Simulation summary

Q: What does LDA give for the (010) surface of CuAlSSe (Cc) (15.3 Å film)?
A: The electron affinity (EA) is 4.05 eV.

Q: What does r2SCAN give for a substitutional Sc impurity at the Sr site in Sr2TiTaO6 (Fm-3m, cubic) (substituted fraction x = 1/8) (remark: doubtful: the cell's symmetry or starting geometry may have kept it from a lower structure)?
A: The avg. dopant–NN distance (12 neighbors) is 2.756 Å.

Q: What does SG4 give for a neutral interstitial B atom in Sr2Pd4As3 (C2, monoclinic) (36-atom supercell) (remark: doubtful)?
A: The density of states N(E) averaged over approximately E_F ± 0.4 eV is 0.423 states/eV per atom.

Task: estimate the r2SCAN result for the (100) facet of CaMgZn2Al (I-4m2, tetragonal) (8.4-Å-thick slab).
Answer: WF 3.48 eV

Task: estimate the BEEF-vdW result for the (10-11) facet of Co3Ga2Al2 (R-3m, rhombohedral) (10.2-Å-thick slab).
Answer: net spin moment 0.12 μB per atom

Q: What does HSE06 give for Ba3AsPS8 (P3m1, trigonal)?
A: The strong-absorption onset (α = 10 μm⁻¹) is 4.103 eV, the reflectance at 589 nm is 15.80 %, the n(589 nm) is 2.320, the extinction coefficient κ (λ = 589 nm) is 0.000, the n(193 nm) is 2.869 and the extinction coefficient κ (λ = 193 nm) is 1.163.

Task: estimate the SCAN+rVV10 result for a neutral Sc-on-Sn antisite in Sc3SnCN (P-3m1, trigonal) (36-atom supercell) (remark: doubtful: the average over energy may be far from the value at the Fermi level itself, and can even change the other way).
Answer: density of states N(E) averaged over approximately E_F ± 0.4 eV 0.396 states/eV per atom

Q: What does rVV10 give for a substitutional Lu impurity at the Y site in YHfCo4 (F-43m, cubic) (substituted fraction x = 1/4) (remark: doubtful: it includes the strain energy of another functional's geometry)?
A: The substitution energy E_sub is -0.39 eV.

Q: What does SevenNet-l3i5 (machine-learned potential) give for a neutral Gd vacancy in SrGd2O4 (Fd-3m, cubic) (28-atom simulation cell, with respect to the elemental phases)?
A: The E_f is 12.10 eV.

Task: estimate the HSE06 result for a slab model of the (010) surface of AgCo2NiF8 (approximately 10 Å thick, indexed in the unit cell of the ordered structure) (remark: not the ground state).
Answer: WF 7.04 eV

Task: estimate the DD-RSH-CAM result for a substitutional Ca impurity at the Ga site (site 2 of 2) in monoclinic Ga2Se3 (substituted fraction x = 1/20).
Answer: calculated largest energy gap near the Fermi level 1.436 eV, calculated gap between the highest occupied and lowest unoccupied levels 1.436 eV, net spin magnetization integrated over the cell 1 μ_B and maximum site-projected spin moment 0.306 μ_B
When undoped Ga2Se3 (β, Cc) is measured, the band gap is 2.04 eV (77 K, indirect, electroabsorption).

Q: What does PBEsol give for Zr2Ge (P-62m, hexagonal)?
A: The density of states N(E) averaged over approximately E_F ± 0.2 eV is 0.682 states/eV per atom, the VRH shear modulus G is 71.35 GPa, the isotropic Young's modulus in the Voigt–Reuss–Hill (VRH) scheme is 181.1 GPa, the C11 is 227.3 GPa, the C12 is 83.28 GPa and the C13 is 92.47 GPa.